Calculated properties

Compound	Symmetry	Method	Optical absorption per unit volume of a small spherical particle in water between 400 and 700 nm [μm²/μm³]	Optical absorption per unit volume of a small spherical particle in water between 700 and 1350 nm [μm²/μm³]
NbTiP2	P-3m1	DFT-r2SCAN	14	5.3
ZnAgZr	P-6m2	DFT-r2SCAN	15	3.5
Pt9Ti2Ge	P4/mmm	DFT-r2SCAN	6.7	2.8
InYCa	P3m1	DFT-r2SCAN	22	5.7
SnGaPd4Mn2	R-3m	DFT-r2SCAN	27	5.9
CoFeCaC2	I-4m2	DFT-r2SCAN	19	7.8
Ga4Mg2Ge	I4/mmm	DFT-r2SCAN	7.2	2.6
Rh2Sr3Sb3	Cmcm	r²SCAN+rVV10	22	8.9